Calculated properties

DFT-HSE06 gives the (010) surface plane of intermetallic Co$_2$Pt$_4$CuAl (Cm, monoclinic) (4.1 Å film) a magnetic moment per atom of 0.73 μB/atom. DFT-HSE06 predicts that Rb replacing Ba (4-fold site) in LiBa$_2$ReN$_4$ (lithium barium rhenium nitride) (P2$_1$/m, monoclinic) (1 in 8) has a theoretical largest energy gap near the Fermi level of 2.266 eV, a theoretical gap between the highest occupied and lowest unoccupied levels of 0.000 eV, a net μ$_{spin}$ per cell of 1 μ_B and a maximum site-projected spin moment of 0.201 μ_B. HISS predicts that the (10-10) surface plane of intermetallic BaRhPt$_2$Ga$_4$ (R-3m, rhombohedral) (3.7 Å film) (remark: doubtful: it includes the strain energy of another functional's geometry) has a surface energy σ of 1.17 J m⁻². optB88-vdW predicts that intermetallic Sr$_2$AgZn (Amm2, orthorhombic) has a DOS near E$_F$ (about ±0.2 eV) of 0.610 states/eV per atom and a ⟨v$_F$⟩ of 4.562 10⁵ m/s. r2SCAN+SOC predicts that Zr replacing Ti in TiTaGe (titanium tantalum germanide) (P31m, trigonal) (1 in 9) has a DOS near E$_F$ (about ±0.4 eV) of 0.698 states/eV per atom. DFT-PBEsol gives a neutral C-site vacancy in Ti$_2$C (titanium carbide) (P-3m1, trigonal) (27-atom cell) a DOS near E$_F$ (about ±0.4 eV) of 0.923 states/eV per atom. MACE-MPA-0 (machine-learned potential) predicts that the (11-20) surface plane of Sc$_4$GaC$_2$Sb (P-6m2, hexagonal) (8.3 Å film) has a surface energy σ of 1.27 J m⁻². DFT (LDA) predicts that MgZn7S7Se (P3m1) has a theoretical largest energy gap near the Fermi level of 1.463 eV and a theoretical gap between the highest occupied and lowest unoccupied levels of 1.463 eV. DFT-r2SCAN predicts that RhPtGe (F-43m) has an enthalpy of formation of -0.51 eV/atom. HLE17 gives the (010) surface plane of HoH$_2$O$_2$Cl (P2$_1$/m, monoclinic) (3.6 Å film) an ionization potential (IP) of 8.54 eV. BLYP gives the (11-20) surface of Ga4NP2Sb (P3m1) (9.5 Å film) a theoretical band gap E$_g$ of 0.68 eV. DFT-HSE06 gives the (11-20) surface plane of SrCoGe$_2$ (strontium cobalt germanide) (R-3m, rhombohedral) (4.0 Å film) a magnetic moment per atom of 0.41 μB/atom. rVV10 gives Bi replacing Zr in ZrTi$_2$N$_3$ (zirconium titanium nitride) (P-3m1, trigonal) (1 in 8) a DOS near E$_F$ (about ±0.4 eV) of 0.413 states/eV per atom. mBEEF predicts that a neutral Zr-site vacancy in Zr$_2$TiGe$_2$ (zirconium titanium germanide) (P4/mbm, tetragonal) (30-atom cell) has a DOS near E$_F$ (about ±0.4 eV) of 0.819 states/eV per atom. DFT-PBEsol gives a neutral Ca-on-Mg antisite in Ca2Mg6Y (P6/mmm) (27-atom cell, from the pure elements) a formation energy E$_f$ of 0.46 eV. DFT-r2SCAN predicts that the (11-20) surface plane of InAl$_3$As$_4$ (indium aluminum arsenide) (P3m1, trigonal) (4.1 Å film) has a theoretical direct gap E$_g$,dir of 2.391 eV. DFT-r2SCAN predicts that a neutral Au-on-Hf antisite in intermetallic Hf$_2$Au$_8$Zn (C2/m, monoclinic) (33-atom cell, from the pure elements) has a formation energy E$_f$ of 2.08 eV. r2SCAN+D3(BJ)-ATM gives Sb substituting for S (site 1 of 3) in Cu3PS4 (Pmn21) (1 in 16) a net μ$_{spin}$ per cell of 1 μ_B and a maximum site-projected spin moment of 0.180 μ_B. r2SCAN+D3(BJ) predicts that the (100) surface plane of Nb$_3$Ge$_2$ (niobium germanide) (P4/mbm, tetragonal) (13.6 Å film) has a DOS near E$_F$ (about ±0.2 eV) of 0.536 states/eV per atom. MACE-MPA-0 (machine-learned potential) predicts that a neutral Ge vacancy (site 6 of 6) in SnGe6STe6 (Cm) (42-atom cell, from the pure elements) has a formation energy E$_f$ of -0.21 eV. HSE06+D3(BJ) gives Zr replacing Hf in ScHfTe$_4$ (scandium hafnium telluride) (P2/m, monoclinic) (1 in 4) a DOS near E$_F$ (about ±0.4 eV) of 0.296 states/eV per atom. DFT-r2SCAN predicts that the (010) surface plane of Fe$_2$HfSi$_2$ (iron hafnium silicide) (Pbcm, orthorhombic) (6.9 Å film) (remark: doubtful) has a work function φ of 4.19 eV. DFT-r2SCAN gives Cu replacing Ta (site 2 of 2) in intermetallic TaIr (Pmma, orthorhombic) (1 in 12) a lattice constant a of 13.68 angstrom, a length of lattice vector b of 2.860 angstrom, a unit-cell parameter c of 4.798 angstrom, a ⟨d$_{NN}$⟩ (dopant site, 12-fold coordination) of 2.784 angstrom and a relative variation of the volume per atom of -1.335 %. PBEsol+DMFT predicts that Co$_5$Si$_3$ (cobalt silicide) (Cmmm, orthorhombic) has a maximum long-time d-shell magnetic moment in the paramagnetic phase of 0.296 μ_B, a max. instantaneous d moment of 1.405 μ_B and an effective mass enhancement of 1.480.